DFT results

Task: estimate the RPBE result for perovskite KVF$_3$ (Pm-3m, cubic) (remark: not the ground state).
Answer: largest spin moment on one atom 2.759 μB

Q: What does WC give for TiBr2 (Fm-3m)?
A: The largest spin moment on one atom is 1.926 μB.

Task: estimate the PBEsol result for PtRuAgAl (I-4m2) (on the lattice of TiRuAgAl) (remark: doubtful).
Answer: largest spin moment on one atom 0.000 μB

Q: What does PBE give for cubic HfNiGe (hafnium nickel germanide) (F-43m, cubic) (on the lattice of HfNiSn)?
A: The largest spin moment on one atom is 0.000 μB.

Task: estimate the PBEsol result for tetragonal Ru$_2$GeTa (P4/mmm, tetragonal).
Answer: largest spin moment on one atom 0.000 μB, resistivity times mean free path, ρλ (mean over directions) 9.219 10⁻¹⁶ Ω m² and resistivity times mean free path, ρλ (in the basal plane) 6.914 10⁻¹⁶ Ω m²

Task: estimate the LDA result for hexagonal CsVBr$_3$ (cesium vanadium bromide) (P6$_3$/mmc, hexagonal) (on the lattice of CsCdBr3).
Answer: largest spin moment on one atom 3.100 μB
Experiment gives unstrained CsVBr3 (CsNiCl3 type, P63/mmc) an ordered moment of 1.8 μB (for V, extrapolated to 0 K, neutron diffraction).

Task: estimate the vdW-DF-C09 result for CoTi3 (P4/mmm) (remark: doubtful: the smearing may have much effect on the result).
Answer: largest spin moment on one atom 0.001 μB

Task: estimate the HSE03 result for trigonal TiVCN (P3m1, trigonal).
Answer: largest spin moment on one atom 0.743 μB

Q: What does LDA give for tetragonal K$_2$CuBr$_4$ (potassium copper bromide) (P4/mmm, tetragonal)?
A: The largest spin moment on one atom is 0.000 μB.

Task: estimate the PBEsol result for rhombohedral Ba$_2$LaIrO$_6$ (barium lanthanum iridium oxide) (R-3, rhombohedral) (remark: doubtful).
Answer: largest spin moment on one atom 1.126 μB